{"compound": "a-HfO₂ with 6.7 F/nm²", "system": "reaction HfCl4 → HfCl3* + Cl*, 1.19 nm² cell, gas at 10 Pa", "method": "transition-state theory on HSE06-D3(BJ)//r²SCAN+rVV10", "remark": "r2SCAN+rVV10 missed its lab check on sticking probabilities; a lower path may exist; an unconfirmed saddle; one patch of a glass that a learned potential made; the saddle may be that of another motion; the slab has a lower form; with estimated vibrations", "log10(k_rev/s⁻¹) at 250 °C": 7.5}